H interstitial near the SiO₂/4H-SiC(11̄00) interface, 1.8 Å into the amorphous SiO2 from interface 2, bonded to 1 O at charge +1, bonded to 1 C at charge -1 / r²SCAN (remark: one site in one model; shallow levels aren't counted; the H stays a proton, with its electrons on the stack's own atoms; its depth differs with its charge) / equilibrium charge state for EF = E_VBM of 4H-SiC 1 e / thermodynamically stable charge state with the Fermi level at the 4H-SiC CBM -1 e